Within HSE06+D3(BJ), trigonal PtSnS<sub>4</sub> [P3m1, trigonal] (1/1 SL) is found to have a calculated energy gap of 1.67 eV.